At the SOGGA level, In3Al2P2Sb3 (R3m, no. 160) (under uniaxial strain of +2.4% in the [1-100] direction) shows a theoretical band-gap energy of 0.0 eV.

At the GFN1-xTB (tight binding) level, InGa4AlN6 (P3, no. 143) (under uniaxial strain of -0.5% in the [0001] direction) shows an average volume per atom of 13 A^3/atom.

At the HSE06 hybrid DFT level, Ag2TiBr6 (R-3) shows a theoretical direct gap E_g,dir of 2.091 eV.

At the DFT (PBEsol) level, Zn3STe2 (P1, no. 1) shows a mass density of 5.970 g cm⁻³, an average nearest-neighbor distance ⟨d_NN⟩ of 2.459 Å, a unit-cell edge length a of 4.131 Å, a lattice constant b of 7.052 Å and a unit-cell edge length c of 10.08 Å.

At the SCAN+rVV10 level, HfZrVTe6 (R3, no. 146) (remark: doubtful: it includes the strain energy of another functional's geometry) shows a heat of formation of -0.7 eV atom⁻¹.

According to DFT (PBEsol), Ir2Co5Ni3 (P3m1) has a heat of formation of 0.1 eV atom⁻¹.

According to HSE06 hybrid DFT, CoPb2 (C2/m, no. 12) (remark: doubtful: it relaxed to a cell whose proportions differ from the given one's by over 8%) has a DOS within ~0.2 eV of E_F of 0.378 states/eV per atom, a spin polarisation of the electronic states near the Fermi level of -11.97 % and a maximum atom-resolved spin moment of 1.938 μ_B.

According to MACE-MPA-0 (machine-learned potential), Ru3CoAl4 (I4/mmm) (+1.5% biaxial strain in the (110) plane) has an average volume per atom of 13 A^3/atom.

According to HSE06 hybrid DFT, Be2Hg3Se2Te3 (R3m, no. 160) has a theoretical direct gap E_g,dir of 0.450 eV.

At the r2SCAN meta-GGA level, ZrAu8 (I4/mmm, no. 139) shows an average volume per atom of 18 A^3/atom.

According to DFT (PBEsol), tungsten dioxide (WO2) (Pbcn, no. 60) has a theoretical band-gap energy of 0.0 eV.

At the r2SCAN+rVV10 level, KLiCdS2 (C2/m) shows an electron effective mass of 0.29 mₑ.